First-principles data

Cu2O(100) model of Cu native oxide (5.6 bridging OH nm⁻²) compared with the methylated amorphous SiO2 model of SiOCH (2.8 Si-CH3 nm⁻², 1.4 OH nm⁻²), initial uptake of bis(ethylcyclopentadienyl)ruthenium after the inhibitor bis(dimethylamino)dimethylsilane (100 Pa; a layer with a one-molecule gap in each cell wherever it stays, which leaves SiOCH with none), precursor supplied at 10 Pa
functional: transition-state theory on rev-vdW-DF2//r2SCAN+rVV10 (no better than guessing on published processes)
remark: this method missed its lab check on sticking probabilities; first steps on ideal surfaces, not a film's selectivity; one patch of a glass that a learned potential made; the slab may have a lower form; this approach missed its lab check on selectivity; uptake on SiOCH may be too high; uptake on oxidised Cu is rough
log10 of the uptake rate on oxidised Cu over that on SiOCH at 250 °C: 7.1
log10 of the uptake rate on oxidised Cu over that on SiOCH at 350 °C: 5.4

wurtzite GaN with Hf on 12.5% of the cation sites and compensating vacancies on 4.17% of the cation sites, stress-free, one quasi-random Ga40Hf6N48 cell, uniform polarization reversal through the layered hexagonal structure
functional: r2SCAN+rVV10
remark: not checked against measurements
energy barrier for polarization reversal: 308.5 meV per formula unit
ΔE between final and initial polarization states, E_final − E_initial, with dopants kept on their original sites: 0.1 meV per formula unit
spontaneous polarization Ps (half the switched charge along c): 121.4 μC cm⁻²

am-InGaZnO4, O atom (neighbours Ga at 1.86 Å (which has 4 O), Zn at 1.99 Å (4 O), Zn at 2.03 Å (4 O), In at 2.34 Å (6 O); 2.31 Å from the defect) at interstitial H (charge 0; as H on metal; nearest metals Zn at 1.7 Å, In at 1.9 Å, Ga at 2.8 Å, Zn at 2.8 Å and In at 2.9 Å)
functional: LAK on r2SCAN geometries
remark: a learned potential made the glass; the structure isn't a minimum in HSE06; this form is never the stable one in HSE06
local s spin magnetization inside the PAW sphere: 0.005 electrons
α minus β p-electron population in the atom's PAW sphere: 0.128 electrons

atomic O adsorbed on bare Ni(111), coverage 1.20 per nm²
functional: rev-vdW-DF2
shortest O(adsorbate)-Ni(surface) bond length: 1.82 Å